Simulation summary

With DFT-r2SCAN, we obtain for the (130) surface of BaCaSn2 (Cmcm) a work function of 2.53 eV.
With DFT-r2SCAN, we obtain for orthorhombic Ta-Nb-Rh compound Ta$_2$NbRh$_3$(011) (Pmma) a work function of 4.47 eV.
With DFT-r2SCAN, we obtain for the (021) surface of Ni3Sn (Pmmn) (no spin) a work function of 4.69 eV.
With DFT-r2SCAN, we obtain for the (10-17) surface of Fe6Co (R-3m) a work function of 4.89 eV.
Calculations on a (100)-oriented surface of orthorhombic YTa$_2$N$_4$ (yttrium tantalum nitride) (Pnma) with DFT-r2SCAN yield a work function of 2.71 eV.
Calculations on the (110) surface of RuZn6 (Fm-3m) with DFT-r2SCAN yield a work function of 4.21 eV.
With r2SCAN+rVV10, we obtain for a (20$\bar{2}$1)-oriented surface of hexagonal ZrS (zirconium monosulfide) (P6$_3$/mmc) a work function of 3.64 eV.
Calculations on hexagonal Y-Ga compound YGa$_2$(11$\bar{2}$0) (P6/mmm) with DFT-r2SCAN yield a work function of 4.28 eV.
With DFT-r2SCAN, we obtain for a (211)-oriented surface of tetragonal Zr$_2$MoSi$_2$ (zirconium molybdenum silicide) (P4/mbm) a work function of 4.13 eV.
With DFT-r2SCAN, we obtain for the (112) surface of Ti3Ru (Immm) a work function of 4.38 eV.
Calculations on the (10-10) surface of Hf3GaC2 (P63/mmc) with DFT-r2SCAN yield a work function of 3.64 eV.
Calculations on a (131)-oriented surface of orthorhombic CaAu$_2$Si (calcium gold silicide) (Cmcm) with DFT-r2SCAN yield a work function of 4.03 eV.
With DFT-r2SCAN, we obtain for Heusler Co$_2$GeMn(210) a work function of 4.15 eV.
Calculations on a (201)-oriented surface of tetragonal Hf$_4$GaP (hafnium gallium phosphide) (P4/mcc) with r2SCAN+rVV10 yield a work function of 3.75 eV.
With r2SCAN+rVV10, we obtain for monoclinic La-Pd-Ga compound La$_3$Pd$_4$Ga$_7$(001) (C2/m) a work function of 3.85 eV.
With DFT-r2SCAN, we obtain for the (20-1) surface of Ni2Co3O8 (C2/m) a work function of 5.14 eV.